Calculations on a (100)-oriented Nb5W2 surface (space group No. 139) (6.4 Å film) with PBEsol yield a surface energy per unit area of 3.3 J/m². With HISS, we obtain for a (100)-oriented Ir8Co surface (space group No. 139) (4.0 Å film) (remark: doubtful: it includes the strain energy of another functional's geometry) a surface energy per unit area of 2.7 J/m². Calculations on a (110)-oriented VRhNiZn surface (space group No. 99) (3.8 Å film) with PBEsol yield a surface energy per unit area of 2.3 J/m². With HSEsol, we obtain for a (001)-oriented Hf3Nb2C3N2 surface (space group No. 139) (11.3 Å film) (remark: doubtful: it includes the strain energy of another functional's geometry) a surface energy per unit area of 2.4 J/m². Calculations on the (010) surface of In2HfSiO7 (space group Cm) (13.2 Å film) with mBEEF (remark: doubtful: it includes the strain energy of another functional's geometry) yield a surface energy per unit area of 1.1 J/m². Calculations on a (110)-oriented AgAuSn surface (space group No. 216) (6.8 Å film) with r2SCAN yield a surface energy per unit area of 0.8 J/m². With r2SCAN, we obtain for a (001)-oriented BaCuGa2 surface (space group No. 63) (10.6 Å film) a surface energy per unit area of 0.9 J/m². Calculations on a (010)-oriented In2Ga3As3Sb2 surface (space group No. 8) (6.4 Å film) with vdW-DF2 (remark: doubtful: it includes the strain energy of another functional's geometry) yield a surface energy per unit area of 0.4 J/m².